Calculations on PtPdSe₃S (Cm) with rev-vdW-DF2 yield an enthalpy of formation of -0.31 eV/atom.
With MEAM (force field), we obtain for Fe₄Pt₅ (110) (I4/mmm) (film thickness 11.4 Å) a surface energy σ of 2.49 J m-2.
With PBEsol, we obtain for VMo3N4 (P-6m2) a volume of 9.5 Å³ per atom.
With PET-MAD-S 1.6 (machine-learned potential), we obtain for CdHg4S2Se3 (Cm) a transverse wave speed cT in a polycrystalline solid of 1.370 km/s and a Debye temperature ΘD from the average sound velocity of 151.3 K.
With r2SCAN+SOC, we obtain for In on the Si site (site 1 of 3) in Y₂FePt₃Si₄ (C222) (on 1 of 12 sublattice sites) (remark: doubtful: the average over energy may be far from the value at the Fermi level itself, and can even change the other way) an average DOS within approximately ±0.4 eV of the Fermi level of 0.395 states/eV per atom.
With LDA, we obtain for the (010) surface of BeZnSe2 (Pmc21) (6.6 Å film) a calculated smallest valence-to-conduction band gap at the same k-point of 2.375 eV.
With rev-vdW-DF2, we obtain for As on the Te site (site 1 of 4) in ordered W₀.₅Mo₀.₅Te₂ (Pmn2₁) (As doping level: 6.25%) an average DOS within approximately ±0.4 eV of the Fermi level of 0.323 states/eV per atom.
Calculations on MgZr₂Ir₃ (110) (P4/mmm) (film thickness 9.3 Å) with HSE06 yield an average DOS within approximately ±0.2 eV of the Fermi level of 0.271 states/eV per atom.
Calculations on ordered Mg₀.₅Zn₀.₅Se (P3m1) with PBEsol+SOC yield a calculated largest gap near EF of 1.431 eV and a calculated energy gap between occupied and unoccupied states of 1.431 eV.
Calculations on the (110) surface of Ta4NbMo5 (P4/mmm) (6.8 Å film) with r2SCAN yield a mean nearest-neighbour distance of 2.747 Å, a slab thickness between the outermost nuclei of 4.511 Å and a shortest nearest-neighbor distance of 2.724 Å.
With r2SCAN, we obtain for Mg₂Cd₂Zn₄AsTe₇ (P1) (two solute atoms near each other) (remark: doubtful) a pair interaction energy (negative = attractive) of -0.015 eV.
With PBEsol, we obtain for RbCdInI₅Br (P1) a volume of 42.7 Å³ per atom.
With PBEsol, we obtain for N on the O site (site 2 of 4) in KB₂TaO₆ (Pmn2₁) (on 1 of 24 sublattice sites) a cell spin magnetic moment of 1 μB and a max. atomic spin moment ms of 0.620 μB.
With r2SCAN-L, we obtain for S substituting for N in Ti3TaN (Pm-3m) (1 in 8) an average DOS within approximately ±0.4 eV of the Fermi level of 0.652 states/eV per atom.
With HSE06, we obtain for Sc₃Ru₂Cu (110) (P4/mmm) (film thickness 9.1 Å) (remark: doubtful) an average DOS within approximately ±0.2 eV of the Fermi level of 0.511 states/eV per atom.
With r2SCAN+SOC, we obtain for LuCuSi (112̄0) (P6₃/mmc) (film thickness 6.1 Å) (remark: doubtful: it includes the strain energy of another functional's geometry) a surface energy σ of 1.91 J m-2.